Simulation summary

When monoclinic CaSr2B2Se6 (C2/m) is calculated with DFT (PBEsol), the average volume per atom is 25.3 Å³/atom.

We ran PET-OMat-S (machine-learned potential) on Zr2FeIn (P4/mmm) and found that its average volume per atom is 19.4 Å³/atom.

When orthorhombic SnTi2PbO6 (Amm2) (-0.5% [100] uniaxial strain) is calculated with SevenNet-l3i5 (machine-learned potential), the average volume per atom is 14.3 Å³/atom.

We ran DFT (r2SCAN) on Al4Ni3Ag (P-4m2) (+1.6% uniaxial strain along [001]) and found that its average volume per atom is 13.3 Å³/atom.